Relaxed structures from a DFT study of an interstitial O2 molecule in amorphous Ga-Zn oxide (Ga:Zn = 1:2)

They can include metastable forms and reference structures, such as a clean host or a free molecule. Learned potentials proposed many of the starting structures, and made any amorphous part.

A periodic cell (Ga24O86Zn48, net moment 2 μB), relaxed in r2SCAN:
158
Lattice="12.6194 0 0 0 12.6194 0 0 0 12.6194" pbc="T T T"
O 3.115 12.615 0.059
O 3.143 3.245 0.242
O 8.47 12.177 0.223
Ga 9.95 0.618 0.296
Zn 2.025 1.668 0.3
Zn 11.86 10.355 0.285
Zn 3.515 7.508 0.374
O 1.724 8.529 0.382
O 6.762 9.419 0.423
Ga 2.515 10.811 0.387
O 9.224 4.247 0.509
O 9.626 5.366 0.773
Zn 7.677 7.666 0.868
Zn 4.806 0.5 0.984
Zn 8.423 10.408 0.974
O 12.03 3.735 1.071
O 2.28 6.009 1.094
O 9.468 8.586 1.053
Ga 6.044 3.63 1.419
Ga 5.198 9.728 1.369
O 11.783 7.092 1.526
Ga 3.137 4.501 1.631
Ga 1.069 7.272 1.611
O 0.86 1.136 1.738
O 4.923 5.044 1.846
O 10.34 1.437 1.899
O 5.389 2.009 1.998
Ga 12.037 2.186 2.077
O 4.48 8.181 2.099
O 11.904 9.862 2.085
Zn 11.464 5.216 2.246
O 2.23 10.875 2.207
O 5.247 11.417 2.157
Ga 10.749 8.512 2.432
O 7.495 3.839 2.533
O 7.398 6.963 2.68
O 8.153 10.393 2.899
Zn 1.614 12.599 3.025
Zn 5.398 6.464 3.115
Zn 0.915 9.799 3.105
O 2.819 3.622 3.189
Zn 6.879 11.855 3.158
O 7.989 0.697 3.273
Ga 8.057 5.352 3.434
O 1.53 7.749 3.376
Zn 4.207 2.319 3.512
O 9.876 5.335 3.497
Ga 9.729 1.114 3.687
O 0.115 5.297 3.725
Zn 8.042 8.558 3.664
O 3.366 0.63 3.792
Zn 7.331 2.383 3.814
Zn 4.059 11.452 3.814
O 11.981 2.576 3.854
Zn 3.467 8.36 3.852
Zn 1.068 3.613 3.98
O 10.044 8.735 4.113
O 10.674 12.278 4.183
Zn 9.523 10.801 4.256
Zn 10.693 3.903 4.501
O 9.186 2.528 4.841
O 6.759 5.409 4.784
Ga 0.769 6.639 4.785
O 4.44 6.98 4.833
O 6.567 8.829 4.817
O 3.352 10.015 4.839
O 0.381 9.646 4.904
O 1.239 12.12 4.944
O 5.742 2.265 4.994
O 5.809 11.81 5.009
Zn 2.283 1.041 5.457
Zn 11.995 12.271 5.549
O 1.647 2.825 5.679
Zn 6.23 7.129 5.699
Zn 11.379 9.011 5.673
Ga 1.802 10.323 5.798
Ga 6.665 10.335 5.806
O 1.988 5.854 5.906
O 8.453 10.779 5.92
Ga 5.475 0.731 6.026
Zn 6.146 3.963 5.979
O 12.158 7.277 6.067
Zn 2.787 4.212 6.306
O 11.104 4.024 6.414
Zn 3.404 7.048 6.547
Zn 12.588 2.787 6.737
O 11.129 10.698 6.707
O 3.759 0.869 6.765
Zn 9.332 3.187 6.794
O 12.111 0.959 6.934
Zn 11.294 5.835 7.025
O 2.161 8.544 7.041
O 4.47 3.809 7.128
O 7.63 4.042 7.24
O 7.195 7.154 7.377
O 6.184 9.945 7.524
Ga 9.43 10.654 7.48
O 1.67 11.033 7.532
O 6.264 0.523 7.683
Ga 0.711 7.839 8.04
Ga 7.903 5.617 8.134
Zn 2.906 12.339 8.097
O 9.741 5.846 8.249
Zn 10.904 0.622 8.319
Zn 3.995 2.277 8.291
O 4.112 6.571 8.259
Zn 12.454 10.902 8.257
Zn 7.981 0.777 8.398
O 0.995 3.19 8.404
Ga 7.219 8.694 8.431
O 9.588 2.119 8.454
O 0.049 6.17 8.479
O 9.014 9.185 8.545
O 12.065 9.04 8.601
Zn 2.85 9.635 8.63
O 9.37 12.101 8.57
Zn 5.009 4.946 8.656
Zn 5.751 11.468 8.655
O 3.911 11.101 9.343
Zn 1.032 1.597 9.431
Ga 0.703 4.708 9.374
O 2.936 1.101 9.473
O 12.464 12.492 9.482
O 6.653 5.528 9.611
O 1.863 8.314 9.689
Zn 10.541 8.579 9.696
O 4.744 3.282 9.922
Ga 10.391 5.443 9.94
Zn 3.088 6.825 9.874
O 6.275 8.483 9.989
Ga 9.212 2.494 10.22
O 6.73 11.193 10.248
O 7.549 1.636 10.27
O 2.207 5.131 10.265
O 9.035 4.274 10.412
O 11.821 4.389 10.431
Ga 6.003 6.898 10.791
O 10.091 7.006 10.776
Zn 3.824 12.52 10.815
Ga 5.943 2.347 10.972
Zn 3.342 3.986 11.163
Zn 0.893 8.934 11.207
Zn 5.784 9.901 11.24
Ga 0.069 12.482 11.32
O 0.647 1.653 11.436
Zn 7.57 4.841 11.41
O 4.296 6.749 11.411
Zn 7.311 12.522 11.388
O 11.604 9.101 11.468
O 10.248 1.902 11.595
O 5.438 0.734 11.689
O 1.094 10.96 11.794
Zn 11.86 3.095 11.875
O 7.145 6.5 12.157
O 6.489 3.512 12.265
Zn 10.748 7.636 12.416
O 4.126 9.956 12.454
O 11.325 12.12 12.458

A periodic cell (Ga24O86Zn48, net moment 2 μB), relaxed in HSE06:
158
Lattice="12.6194 0 0 0 12.6194 0 0 0 12.6194" pbc="T T T"
O 3.123 0.019 0.052
O 3.131 3.26 0.241
O 8.497 12.168 0.202
Ga 9.974 0.601 0.282
Zn 2.02 1.679 0.304
Zn 11.888 10.355 0.287
Zn 3.497 7.489 0.384
O 1.71 8.497 0.39
O 6.749 9.432 0.433
Ga 2.526 10.853 0.385
O 9.291 3.875 0.707
O 9.444 5.059 0.656
Zn 7.656 7.674 0.868
Zn 4.82 0.498 0.98
Zn 8.419 10.407 0.971
O 12.038 3.722 1.059
O 2.267 5.996 1.108
O 9.458 8.576 1.054
Ga 6.024 3.642 1.424
Ga 5.181 9.738 1.367
O 11.766 7.076 1.519
Ga 3.127 4.495 1.64
Ga 1.053 7.252 1.617
O 0.871 1.15 1.752
O 4.906 5.054 1.848
O 10.359 1.411 1.889
O 5.37 2.023 1.986
Ga 12.039 2.183 2.073
O 4.472 8.194 2.094
O 11.898 9.836 2.079
Zn 11.475 5.203 2.236
O 2.212 10.883 2.193
O 5.248 11.418 2.163
Ga 10.741 8.496 2.423
O 7.444 3.856 2.562
O 7.39 6.969 2.68
O 8.157 10.401 2.895
Zn 1.624 12.599 3.028
Zn 5.389 6.476 3.114
Zn 0.91 9.786 3.095
O 7.987 0.709 3.233
O 2.822 3.617 3.194
Zn 6.887 11.855 3.166
O 9.864 5.309 3.447
Ga 8.049 5.362 3.432
O 1.518 7.751 3.371
Zn 4.209 2.312 3.511
Ga 9.721 1.11 3.669
O 0.137 5.306 3.7
Zn 8.043 8.568 3.658
O 3.369 0.628 3.809
Zn 7.335 2.381 3.817
O 11.974 2.596 3.837
Zn 4.076 11.46 3.829
Zn 3.457 8.36 3.852
Zn 1.066 3.619 3.983
O 10.042 8.735 4.099
O 10.663 12.284 4.18
Zn 9.533 10.793 4.252
Zn 10.671 3.898 4.494
O 9.182 2.512 4.836
O 6.779 5.425 4.802
Ga 0.764 6.634 4.781
O 4.45 7 4.837
O 6.583 8.843 4.824
O 3.337 10.023 4.828
O 0.386 9.658 4.901
O 1.231 12.134 4.949
O 5.75 2.263 5.001
O 5.825 11.816 5.019
Zn 2.287 1.048 5.463
Zn 11.983 12.283 5.546
O 1.636 2.828 5.686
Zn 6.248 7.144 5.694
Zn 11.391 9.004 5.665
Ga 6.684 10.343 5.809
Ga 1.795 10.35 5.784
O 1.998 5.858 5.884
O 8.465 10.784 5.918
Ga 5.481 0.734 6.03
Zn 6.15 3.967 5.977
O 12.124 7.254 6.02
Zn 2.781 4.213 6.3
O 11.09 4.037 6.401
Zn 3.395 7.053 6.55
Zn 12.571 2.789 6.737
O 11.131 10.694 6.706
O 3.768 0.867 6.763
Zn 9.334 3.196 6.8
O 12.078 0.967 6.931
Zn 11.29 5.842 7.038
O 4.468 3.81 7.127
O 2.155 8.543 7.05
O 7.629 4.054 7.242
O 7.211 7.169 7.382
O 6.207 9.956 7.521
Ga 9.437 10.664 7.476
O 1.683 11.036 7.522
O 6.263 0.534 7.688
Ga 7.903 5.63 8.126
Ga 0.733 7.855 8.079
Zn 2.921 12.339 8.096
Zn 12.464 10.904 8.242
Zn 10.896 0.635 8.337
Zn 4.032 2.268 8.291
O 9.737 5.815 8.275
O 4.115 6.57 8.26
Zn 7.979 0.798 8.408
O 0.948 3.195 8.416
Ga 7.234 8.705 8.431
O 9.578 2.136 8.471
O 0.074 6.179 8.456
O 9.02 9.203 8.546
O 12.071 9.044 8.602
Zn 2.855 9.643 8.623
O 9.361 12.111 8.554
Zn 5.009 4.945 8.653
Zn 5.764 11.464 8.659
O 3.919 11.112 9.336
Zn 1.042 1.604 9.435
Ga 0.692 4.72 9.373
O 2.943 1.11 9.463
O 12.466 12.493 9.477
O 6.656 5.542 9.602
O 1.873 8.324 9.696
Zn 10.548 8.595 9.706
O 4.756 3.282 9.933
Zn 3.082 6.818 9.871
Ga 10.372 5.441 9.973
O 6.274 8.497 9.975
Ga 9.214 2.502 10.238
O 7.553 1.654 10.284
O 2.204 5.123 10.251
O 6.727 11.207 10.261
O 11.826 4.42 10.445
O 9.054 4.266 10.505
Ga 5.987 6.916 10.769
O 10.096 7.016 10.778
Zn 3.836 12.539 10.808
Ga 5.954 2.364 10.992
Zn 3.342 3.99 11.16
Zn 0.91 8.929 11.228
Zn 5.804 9.9 11.248
Ga 0.076 12.477 11.307
O 0.656 1.641 11.432
Zn 7.545 4.877 11.404
O 4.292 6.771 11.404
Zn 7.322 12.537 11.386
O 11.617 9.103 11.472
O 10.278 1.866 11.567
O 5.45 0.749 11.692
O 1.11 10.966 11.795
Zn 11.875 3.09 11.858
O 7.126 6.539 12.135
O 6.492 3.535 12.277
Zn 10.746 7.651 12.415
O 4.122 9.988 12.458
O 11.349 12.111 12.454

A periodic cell (Ga24O86Zn48, charge -1, net moment 1 μB), relaxed in r2SCAN:
158
Lattice="12.6194 0 0 0 12.6194 0 0 0 12.6194" pbc="T T T"
O 3.127 12.61 0.06
O 8.445 12.229 0.237
Ga 9.937 0.659 0.278
Zn 2.031 1.685 0.296
O 3.154 3.263 0.259
O 9.506 4.516 0.327
Zn 11.812 10.362 0.277
Zn 3.584 7.509 0.388
O 1.8 8.568 0.402
Ga 2.533 10.791 0.4
O 6.801 9.431 0.451
O 9.886 5.676 0.855
Zn 7.764 7.676 0.887
Zn 4.81 0.523 0.977
Zn 8.439 10.457 0.994
O 12.175 3.739 1.097
O 2.329 6.042 1.122
O 9.509 8.673 1.071
Ga 6.067 3.636 1.434
Ga 5.232 9.744 1.386
O 11.865 7.216 1.587
Ga 1.124 7.313 1.633
O 0.884 1.108 1.738
Ga 3.151 4.511 1.653
O 10.383 1.442 1.887
O 4.941 5.044 1.877
O 5.402 2.016 2.009
Ga 12.082 2.192 2.077
O 4.517 8.198 2.123
O 11.915 9.997 2.111
Zn 11.409 5.257 2.195
O 2.284 10.878 2.232
O 5.269 11.439 2.166
Ga 10.803 8.602 2.441
O 7.532 3.852 2.526
O 7.426 6.988 2.696
O 8.157 10.431 2.922
Zn 1.642 12.603 3.04
Zn 0.929 9.834 3.114
O 2.833 3.629 3.212
Zn 5.434 6.457 3.151
Zn 6.891 11.896 3.175
O 8.023 0.724 3.274
Ga 8.087 5.368 3.43
O 1.564 7.783 3.401
Zn 4.23 2.329 3.524
O 9.885 5.378 3.602
Ga 9.77 1.146 3.678
O 0.108 5.303 3.683
Zn 8.071 8.583 3.668
O 3.39 0.64 3.814
Zn 7.373 2.413 3.83
Zn 4.075 11.455 3.818
O 11.995 2.557 3.862
Zn 3.492 8.379 3.866
Zn 1.066 3.632 3.98
O 10.067 8.797 4.116
O 10.688 12.307 4.216
Zn 9.527 10.839 4.278
Zn 10.744 3.928 4.503
O 6.73 5.419 4.749
O 9.219 2.546 4.839
Ga 0.749 6.643 4.757
O 6.603 8.838 4.839
O 4.456 7.008 4.863
O 0.391 9.679 4.914
O 3.372 10.03 4.871
O 5.768 2.267 4.999
O 5.824 11.814 5.024
O 1.259 12.141 4.962
Zn 2.304 1.064 5.468
Zn 12.015 12.294 5.57
O 1.657 2.844 5.685
Zn 6.255 7.135 5.714
Zn 11.392 9.029 5.68
Ga 1.814 10.339 5.816
Ga 6.684 10.343 5.832
O 1.982 5.868 5.867
Ga 5.49 0.739 6.04
Zn 6.158 3.978 5.971
O 12.134 7.279 6.02
O 8.467 10.805 5.952
Zn 2.803 4.244 6.277
O 11.144 4.028 6.429
Zn 3.377 7.072 6.537
O 11.144 10.707 6.731
O 3.776 0.898 6.784
Zn 0.001 2.801 6.772
Zn 9.361 3.198 6.78
O 12.141 0.972 6.966
Zn 11.3 5.858 7.01
O 4.471 3.822 7.115
O 2.153 8.567 7.07
O 7.653 4.039 7.206
O 7.219 7.135 7.382
O 6.205 9.927 7.549
Ga 9.445 10.655 7.509
O 1.681 11.053 7.547
O 6.296 0.486 7.677
Ga 0.741 7.862 8.114
Zn 2.916 12.363 8.106
Ga 7.906 5.578 8.176
O 9.748 5.872 8.216
Zn 10.922 0.632 8.346
Zn 3.95 2.327 8.311
O 4.018 6.56 8.26
Zn 12.467 10.919 8.277
Zn 8.002 0.777 8.398
O 9.595 2.117 8.439
O 1.043 3.217 8.437
Ga 7.237 8.659 8.45
O 0.072 6.185 8.468
Zn 4.997 4.98 8.63
O 12.079 9.058 8.641
O 9.026 9.188 8.57
O 9.392 12.101 8.602
Zn 2.863 9.657 8.651
Zn 5.774 11.453 8.678
O 3.922 11.124 9.345
Ga 0.69 4.729 9.404
O 2.932 1.116 9.485
Zn 1.033 1.626 9.478
O 12.481 12.503 9.503
O 6.611 5.51 9.561
O 1.884 8.341 9.732
Zn 10.554 8.579 9.733
O 4.705 3.325 9.937
Ga 10.353 5.442 9.915
Zn 3.097 6.832 9.924
O 6.312 8.426 10.02
O 7.533 1.663 10.249
Ga 9.186 2.542 10.19
O 8.914 4.319 10.259
O 6.723 11.203 10.292
O 11.772 4.372 10.401
O 2.131 5.192 10.376
Ga 6.066 6.798 10.8
O 10.087 7.001 10.768
Zn 3.85 12.546 10.821
Ga 5.961 2.44 10.966
Zn 3.352 4.067 11.198
Zn 0.896 8.937 11.257
Zn 5.857 9.846 11.269
Ga 0.074 12.495 11.345
O 4.339 6.695 11.429
Zn 7.279 12.575 11.4
O 0.627 1.668 11.463
O 11.61 9.037 11.526
O 10.208 1.957 11.585
O 5.434 0.816 11.685
Zn 7.902 4.836 11.803
O 1.085 10.968 11.831
Zn 11.789 3.166 11.931
O 7.184 6.513 12.193
O 6.531 3.554 12.286
O 11.269 12.119 12.402
Zn 10.714 7.542 12.465
O 4.164 9.959 12.467

A periodic cell (Ga24O86Zn48, charge -1, net moment 1 μB), relaxed in HSE06:
158
Lattice="12.6194 0 0 0 12.6194 0 0 0 12.6194" pbc="T T T"
O 3.13 0.014 0.057
O 8.463 12.223 0.22
Ga 9.945 0.656 0.274
Zn 2.02 1.691 0.306
O 3.139 3.272 0.259
Zn 11.822 10.377 0.281
Zn 3.572 7.489 0.401
O 1.794 8.539 0.414
Ga 2.541 10.83 0.403
O 9.377 4.492 0.512
O 6.782 9.438 0.456
O 9.944 5.627 0.807
Zn 7.731 7.69 0.895
Zn 4.822 0.517 0.973
Zn 8.429 10.456 0.99
O 12.149 3.712 1.074
O 2.321 6.026 1.127
O 9.496 8.669 1.067
Ga 6.051 3.636 1.448
Ga 5.211 9.751 1.381
O 11.854 7.213 1.579
Ga 1.11 7.286 1.633
Ga 3.145 4.503 1.661
O 0.882 1.12 1.751
O 10.382 1.417 1.889
O 4.929 5.045 1.885
O 5.385 2.019 2.002
Ga 12.066 2.185 2.072
O 4.514 8.206 2.118
O 11.905 9.987 2.108
Zn 11.412 5.243 2.195
O 2.267 10.886 2.224
O 5.263 11.436 2.169
Ga 10.797 8.591 2.424
O 7.491 3.853 2.56
O 7.428 6.979 2.697
O 8.152 10.428 2.916
Zn 1.643 12.603 3.041
Zn 0.923 9.812 3.101
O 8.011 0.721 3.249
O 2.839 3.619 3.213
Zn 5.433 6.446 3.17
Zn 6.889 11.882 3.188
Ga 8.083 5.362 3.44
O 1.559 7.784 3.388
Zn 4.23 2.315 3.525
O 0.155 5.305 3.621
O 9.876 5.346 3.598
Ga 9.751 1.128 3.669
Zn 8.075 8.58 3.664
O 3.386 0.633 3.828
Zn 7.372 2.398 3.837
O 11.991 2.568 3.848
Zn 4.082 11.456 3.826
Zn 3.486 8.374 3.862
Zn 1.065 3.626 3.973
O 10.065 8.798 4.095
O 10.673 12.304 4.214
Zn 9.532 10.822 4.268
Zn 10.715 3.896 4.507
Ga 0.743 6.63 4.732
O 9.21 2.514 4.848
O 6.731 5.428 4.76
O 6.622 8.843 4.847
O 4.461 7.023 4.873
O 0.403 9.678 4.912
O 3.36 10.032 4.864
O 5.771 2.258 5.009
O 5.83 11.81 5.035
O 1.248 12.149 4.965
Zn 2.307 1.064 5.474
Zn 12 12.301 5.565
O 1.649 2.841 5.686
Zn 6.264 7.147 5.716
Zn 11.407 9.013 5.667
O 1.987 5.869 5.837
Ga 6.698 10.343 5.835
Ga 1.808 10.367 5.799
O 12.069 7.232 5.919
O 8.473 10.809 5.945
Ga 5.496 0.734 6.045
Zn 6.155 3.975 5.973
Zn 2.795 4.244 6.266
O 11.138 4.024 6.423
Zn 3.359 7.071 6.543
O 11.147 10.695 6.726
O 3.785 0.894 6.783
Zn 12.612 2.795 6.771
Zn 9.363 3.204 6.793
O 12.118 0.97 6.967
Zn 11.297 5.863 7.002
O 4.464 3.826 7.115
O 2.15 8.559 7.098
O 7.651 4.046 7.205
O 7.235 7.145 7.386
O 6.223 9.928 7.547
Ga 9.451 10.665 7.495
O 1.7 11.054 7.535
O 6.3 0.486 7.679
Zn 2.94 12.357 8.106
Ga 7.906 5.586 8.163
O 9.747 5.833 8.219
Ga 0.781 7.88 8.193
Zn 3.972 2.321 8.309
O 4.022 6.557 8.262
Zn 12.482 10.926 8.254
Zn 10.914 0.641 8.36
Zn 8.001 0.794 8.409
O 1.014 3.222 8.445
O 0.097 6.198 8.44
Ga 7.254 8.666 8.45
O 9.588 2.13 8.462
Zn 4.999 4.977 8.631
O 12.1 9.069 8.647
O 9.034 9.206 8.562
Zn 2.878 9.661 8.645
O 9.385 12.109 8.582
Zn 5.791 11.445 8.681
O 3.935 11.129 9.341
Ga 0.688 4.745 9.394
O 2.937 1.117 9.476
Zn 1.042 1.626 9.473
O 12.482 12.503 9.498
O 6.62 5.513 9.55
Zn 10.565 8.614 9.732
O 1.908 8.352 9.763
O 4.711 3.32 9.943
Ga 10.348 5.451 9.924
Zn 3.116 6.828 9.933
O 6.324 8.428 10.01
Ga 9.185 2.554 10.209
O 7.535 1.681 10.264
O 8.94 4.325 10.328
O 6.724 11.207 10.302
O 11.783 4.403 10.405
O 2.138 5.188 10.358
O 10.108 7.024 10.736
Ga 6.08 6.802 10.787
Zn 3.856 12.558 10.819
Ga 5.963 2.446 10.98
Zn 3.343 4.057 11.195
Zn 0.909 8.94 11.292
Zn 5.87 9.839 11.269
Ga 0.077 12.491 11.332
O 4.361 6.721 11.431
Zn 7.286 12.583 11.396
O 0.636 1.657 11.453
O 11.619 9.058 11.527
O 10.215 1.955 11.585
O 5.442 0.82 11.685
Zn 7.891 4.838 11.834
O 1.095 10.98 11.84
Zn 11.822 3.148 11.898
O 7.212 6.539 12.166
O 6.509 3.564 12.3
Zn 10.693 7.57 12.446
O 11.28 12.128 12.395
O 4.156 9.994 12.468

A periodic cell (Ga24O86Zn48, charge -2), relaxed in r2SCAN:
158
Lattice="12.6194 0 0 0 12.6194 0 0 0 12.6194" pbc="T T T"
O 9.694 4.708 0.035
O 3.153 12.547 0.061
Ga 9.966 0.663 0.234
Zn 11.772 10.315 0.232
O 8.457 12.247 0.224
Zn 2.057 1.652 0.277
O 3.176 3.248 0.273
Zn 3.613 7.505 0.395
O 1.834 8.563 0.435
O 6.834 9.417 0.448
Ga 2.543 10.726 0.401
O 9.951 5.902 0.844
Zn 7.848 7.638 0.87
Zn 4.816 0.507 0.972
Zn 8.451 10.477 0.992
O 9.527 8.737 1.083
O 12.177 3.833 1.204
O 2.358 6.042 1.156
Ga 6.091 3.623 1.431
Ga 5.273 9.723 1.391
Ga 3.162 4.494 1.667
Ga 1.17 7.317 1.69
O 0.922 1.14 1.754
O 10.429 1.445 1.843
O 11.944 7.273 1.762
O 4.953 5.016 1.897
O 5.412 2.003 2.002
Ga 12.116 2.222 2.063
O 4.548 8.186 2.143
O 11.919 10.08 2.093
Zn 11.321 5.359 2.247
O 2.306 10.865 2.24
O 5.289 11.427 2.159
Ga 10.84 8.654 2.434
O 7.557 3.845 2.52
O 7.441 6.992 2.691
O 8.145 10.444 2.923
Zn 1.65 12.597 3.031
Zn 5.453 6.452 3.148
Zn 0.92 9.845 3.101
O 8.063 0.738 3.243
O 2.829 3.623 3.233
Zn 6.904 11.927 3.168
Ga 8.1 5.37 3.415
Zn 4.239 2.323 3.514
O 1.624 7.769 3.459
Ga 9.818 1.169 3.647
Zn 8.089 8.589 3.645
O 9.874 5.4 3.696
O 3.401 0.633 3.807
Zn 7.41 2.415 3.839
O 0.062 5.28 3.783
Zn 4.079 11.444 3.795
O 11.989 2.515 3.868
Zn 3.523 8.38 3.888
Zn 1.056 3.623 4.002
O 10.081 8.832 4.111
O 10.702 12.31 4.189
Zn 9.52 10.863 4.266
Zn 10.79 3.935 4.513
O 6.723 5.407 4.726
O 9.24 2.544 4.83
Ga 0.766 6.637 4.787
O 6.636 8.824 4.845
O 4.475 7.003 4.881
O 0.394 9.676 4.899
O 3.396 10.036 4.884
O 1.264 12.133 4.949
O 5.784 2.252 4.985
O 5.835 11.808 5.007
Zn 2.307 1.056 5.458
Zn 12.017 12.295 5.552
O 1.653 2.83 5.711
Zn 6.278 7.118 5.71
Zn 11.389 9.028 5.664
Ga 1.821 10.325 5.806
Ga 6.689 10.338 5.824
O 1.996 5.858 5.896
O 8.458 10.85 5.939
Ga 5.495 0.725 6.025
Zn 6.158 3.972 5.952
O 12.181 7.305 6.086
Zn 2.802 4.231 6.294
O 11.155 4.015 6.445
Zn 3.39 7.076 6.54
O 11.139 10.705 6.71
O 3.783 0.878 6.764
Zn -0.001 2.782 6.808
Zn 9.368 3.195 6.77
O 12.117 0.958 6.95
Zn 11.305 5.844 7.018
O 4.48 3.802 7.11
O 2.152 8.567 7.055
O 7.641 4.006 7.194
O 7.206 7.099 7.389
O 6.208 9.912 7.541
Ga 9.44 10.666 7.488
O 1.677 11.046 7.531
O 6.289 0.472 7.671
Ga 0.712 7.845 8.054
Zn 2.907 12.354 8.095
Ga 7.888 5.529 8.196
O 9.726 5.862 8.166
Zn 4.007 2.295 8.3
O 3.97 6.537 8.27
Zn 12.46 10.913 8.256
Zn 10.937 0.623 8.371
Zn 8.001 0.762 8.385
O 9.596 2.099 8.424
Ga 7.239 8.631 8.439
O 0.981 3.218 8.489
O 0.066 6.175 8.476
O 9.016 9.191 8.523
Zn 4.964 4.971 8.629
O 12.075 9.056 8.628
O 9.392 12.092 8.605
Zn 2.835 9.646 8.659
Zn 5.764 11.43 8.675
O 3.911 11.109 9.336
O 2.973 1.107 9.458
Zn 1.072 1.65 9.547
Ga 0.623 4.728 9.462
O 6.559 5.514 9.546
O 12.483 12.467 9.48
O 1.863 8.323 9.72
Zn 10.55 8.566 9.688
O 4.693 3.324 9.947
Ga 10.25 5.485 9.909
Zn 3.056 6.807 9.934
O 6.332 8.409 10.023
O 8.799 4.327 10.137
O 7.517 1.654 10.224
Ga 9.159 2.56 10.158
O 6.699 11.211 10.301
O 11.681 4.451 10.43
O 2.082 5.179 10.42
O 9.893 7.07 10.675
Ga 6.057 6.78 10.809
Zn 3.855 12.537 10.818
Ga 5.968 2.455 10.968
Zn 3.325 4.051 11.205
Zn 0.903 8.87 11.278
Zn 5.888 9.822 11.279
Ga 0.112 12.435 11.323
O 4.321 6.688 11.421
Zn 7.275 12.585 11.399
O 0.752 1.526 11.459
O 10.155 2.034 11.6
O 11.62 8.908 11.559
O 5.431 0.83 11.685
O 1.087 10.894 11.832
Zn 7.966 4.844 11.851
Zn 11.302 3.611 12.158
O 7.122 6.48 12.237
O 6.575 3.546 12.289
O 11.244 12.078 12.315
Zn 10.608 7.457 12.43
O 4.188 9.902 12.478

A periodic cell (Ga24O86Zn48, charge -2), relaxed in HSE06:
158
Lattice="12.6194 0 0 0 12.6194 0 0 0 12.6194" pbc="T T T"
O 9.691 4.735 0.039
O 3.156 12.566 0.06
Ga 9.973 0.659 0.229
Zn 11.784 10.323 0.233
O 8.472 12.239 0.21
Zn 2.039 1.657 0.284
O 3.161 3.253 0.277
Zn 3.603 7.491 0.406
O 1.83 8.54 0.444
Ga 2.551 10.759 0.403
O 6.821 9.418 0.456
O 9.959 5.898 0.831
Zn 7.831 7.64 0.874
Zn 4.828 0.503 0.968
Zn 8.443 10.473 0.992
O 9.521 8.734 1.08
O 12.159 3.82 1.201
O 2.354 6.029 1.167
Ga 6.084 3.626 1.434
Ga 5.258 9.727 1.387
Ga 3.16 4.486 1.675
Ga 1.162 7.299 1.69
O 0.918 1.153 1.769
O 10.429 1.432 1.841
O 11.94 7.27 1.76
O 4.947 5.013 1.902
O 5.402 2.012 1.994
Ga 12.104 2.22 2.067
O 4.546 8.194 2.141
O 11.915 10.068 2.09
Zn 11.319 5.356 2.246
O 2.293 10.874 2.232
O 5.288 11.424 2.163
Ga 10.837 8.648 2.423
O 7.541 3.849 2.524
O 7.442 6.988 2.695
O 8.149 10.443 2.922
Zn 1.652 12.599 3.032
Zn 0.92 9.828 3.09
O 8.053 0.736 3.219
O 2.835 3.621 3.239
Zn 5.451 6.449 3.157
Zn 6.905 11.912 3.184
Ga 8.097 5.367 3.414
Zn 4.241 2.315 3.511
O 1.617 7.768 3.451
Ga 9.801 1.157 3.635
Zn 8.096 8.589 3.643
O 9.867 5.373 3.686
O 3.4 0.632 3.818
Zn 7.41 2.407 3.831
O 0.075 5.282 3.764
Zn 4.083 11.448 3.8
O 11.99 2.52 3.863
Zn 3.517 8.375 3.886
Zn 1.054 3.624 4.004
O 10.085 8.831 4.098
O 10.689 12.312 4.187
Zn 9.526 10.851 4.266
Zn 10.777 3.915 4.517
O 6.726 5.407 4.728
O 9.234 2.523 4.827
Ga 0.763 6.631 4.778
O 4.485 7.018 4.889
O 6.659 8.827 4.855
O 0.403 9.68 4.895
O 3.382 10.039 4.874
O 5.793 2.244 4.991
O 5.841 11.802 5.016
O 1.258 12.143 4.952
Zn 2.31 1.059 5.463
Zn 12.006 12.308 5.546
O 1.648 2.83 5.719
Zn 6.294 7.123 5.706
Zn 11.405 9.018 5.654
Ga 1.816 10.349 5.793
Ga 6.702 10.336 5.83
O 2.012 5.859 5.865
O 8.463 10.851 5.94
Ga 5.501 0.72 6.027
Zn 6.162 3.965 5.954
O 12.16 7.284 6.046
Zn 2.804 4.23 6.28
O 11.146 4.018 6.443
Zn 3.378 7.077 6.546
O 11.14 10.697 6.707
O 3.792 0.873 6.762
Zn 12.609 2.78 6.815
Zn 9.369 3.192 6.774
O 12.095 0.96 6.952
Zn 11.304 5.849 7.021
O 4.479 3.801 7.11
O 2.147 8.563 7.071
O 7.645 4.015 7.192
O 7.216 7.104 7.392
O 6.223 9.909 7.54
Ga 9.447 10.667 7.482
O 1.691 11.046 7.522
O 6.292 0.466 7.669
Ga 0.733 7.856 8.1
Zn 2.926 12.349 8.095
Ga 7.889 5.535 8.19
O 9.724 5.855 8.175
Zn 12.471 10.911 8.24
Zn 4.027 2.287 8.299
O 3.97 6.53 8.272
Zn 10.929 0.621 8.38
Zn 8 0.765 8.391
O 9.587 2.098 8.434
Ga 7.252 8.632 8.439
O 0.939 3.219 8.508
O 0.087 6.179 8.459
O 9.021 9.2 8.52
Zn 4.964 4.967 8.63
O 12.083 9.058 8.633
O 9.386 12.089 8.595
Zn 2.84 9.648 8.655
Zn 5.774 11.417 8.679
O 3.916 11.114 9.333
O 2.972 1.111 9.45
Ga 0.612 4.737 9.466
O 6.563 5.52 9.537
O 12.478 12.459 9.478
Zn 1.073 1.648 9.55
O 1.871 8.327 9.733
Zn 10.553 8.586 9.697
Ga 10.237 5.493 9.918
Zn 3.059 6.8 9.937
O 4.698 3.317 9.955
O 6.346 8.408 10.018
O 7.516 1.661 10.23
Ga 9.154 2.562 10.162
O 8.803 4.325 10.153
O 6.695 11.213 10.311
O 11.68 4.489 10.445
O 2.084 5.169 10.41
O 9.899 7.081 10.671
Ga 6.061 6.784 10.799
Zn 3.856 12.552 10.816
Ga 5.972 2.457 10.978
Zn 3.315 4.035 11.203
Zn 0.915 8.869 11.301
Zn 5.904 9.812 11.283
Ga 0.112 12.427 11.314
O 4.331 6.717 11.418
Zn 7.281 12.59 11.395
O 0.756 1.509 11.455
O 10.149 2.032 11.599
O 11.628 8.913 11.562
O 5.439 0.835 11.686
O 1.094 10.898 11.841
Zn 7.959 4.848 11.858
Zn 11.282 3.622 12.156
O 7.128 6.492 12.221
O 6.569 3.55 12.296
O 11.25 12.08 12.309
Zn 10.604 7.466 12.425
O 4.181 9.929 12.482
